Simulation summary

When CrTiNa2Te4 (space group P2/m) is calculated with DFT (PBEsol), the bulk modulus B_0 is 39 GPa.
We ran PET-OMAD-S (machine-learned potential) on Al9WNbTi (space group Fmm2) and found that its bulk modulus B_0 is 124 GPa.
When Ga2Cu2Se3S (space group C2) is calculated with HSEsol, the bulk modulus B_0 is 77 GPa.
When Al7Rh (space group P4/mmm) is calculated with PET-OMat-S (machine-learned potential), the bulk modulus B_0 is 70 GPa.
When Zn2HgMgS4 (space group P3m1) is calculated with MACE-MPA-0+D3(BJ) (machine-learned potential), the bulk modulus B_0 is 67 GPa.
When Ba2Zn2SiAl (space group P-6m2) is calculated with DFT (PBEsol), the bulk modulus B_0 is 42 GPa.
When VWTa2C4 (space group Cmmm) is calculated with DFT (PBEsol), the bulk modulus B_0 is 344 GPa.
When Sn2NaAgI6 (space group R3) is calculated with DFT (PBEsol), the bulk modulus B_0 is 21 GPa.
When Ta3ZrSi2 (space group Fmm2) is calculated with PET-OMat-S (machine-learned potential), the bulk modulus B_0 is 182 GPa.
When Mo2GeSi3 (space group P4mm) is calculated with HSE06 hybrid DFT, the bulk modulus B_0 is 217 GPa.
We ran PET-OMat-S (machine-learned potential) on HfV4Mo3 (space group P4/mmm) and found that its bulk modulus B_0 is 180 GPa.
When CuPtSr2 (space group R3m) is calculated with MACE-MPA-0 (machine-learned potential), the bulk modulus B_0 is 22 GPa.
We ran HSE06 hybrid DFT on MoYC2 (space group P63/mmc) and found that its bulk modulus B_0 is 238 GPa.
We ran DFT (PBEsol) on Zr3Hf3As3PN2 (space group Cm) and found that its bulk modulus B_0 is 166 GPa.
We ran MACE-MPA-0 (machine-learned potential) on ZnTiMg (space group P4/nmm) (remark: doubtful: it relaxed to a cell whose proportions differ from the given one's by over 8%) and found that its bulk modulus B_0 is 65 GPa.
When TlNa2PBr6 (space group R-3) is calculated with MACE-MPA-0 (machine-learned potential), the bulk modulus B_0 is 11 GPa.
We ran PET-OMAD-S (machine-learned potential) on PbHg3Se4 (space group P-43m) and found that its bulk modulus B_0 is 45 GPa.
We ran DFT (PBEsol) on Zn2PbCs2S4 (space group C2/m) and found that its bulk modulus B_0 is 31 GPa.
We ran DFT (PBEsol) on Fe7Pd (space group Im-3m) and found that its bulk modulus B_0 is 187 GPa.
When CdHgZn2Te4 (space group P-42m) is calculated with Stillinger-Weber (force field), the bulk modulus B_0 is 47 GPa.
We ran MACE-MPA-0 (machine-learned potential) on Rh2AgSi (space group P4/mmm) and found that its bulk modulus B_0 is 149 GPa.
When FeCo2In3Ga (space group C2/m) is calculated with DFT (PBEsol) (remark: doubtful), the bulk modulus B_0 is 117 GPa.
We ran DFT (PBEsol) on Ga2MgGeN4 (space group I-42m) and found that its bulk modulus B_0 is 174 GPa.
When Pt2HfS3Se3 (space group P3m1) is calculated with rVV10, the bulk modulus B_0 is 47 GPa.
When AgCaTeCl (space group R-3m) is calculated with PET-OMat-S+D3(BJ) (machine-learned potential), the bulk modulus B_0 is 45 GPa.
When PbSi3Ge4 (space group R3m) is calculated with DFT (PBEsol), the bulk modulus B_0 is 64 GPa.
When Zn2Cd2STe3 (space group Pmm2) is calculated with PET-OMAD-S (machine-learned potential), the bulk modulus B_0 is 48 GPa.
When Cd3Mg2Se5 (space group I-4m2) is calculated with PET-OMAD-S (machine-learned potential), the bulk modulus B_0 is 49 GPa.
When La2SrS2F4 (space group I4/mmm) is calculated with PET-MAD-S 1.6 (machine-learned potential), the bulk modulus B_0 is 89 GPa.
We ran DFT-LDA on Al2CaC2 (space group P-3m1) and found that its bulk modulus B_0 is 139 GPa.
When Zn2HgMgTe2Se2 (space group C2) is calculated with SevenNet-0 (machine-learned potential), the bulk modulus B_0 is 43 GPa.
When CuRu5MoW (space group Amm2) is calculated with DFT (PBEsol), the bulk modulus B_0 is 314 GPa.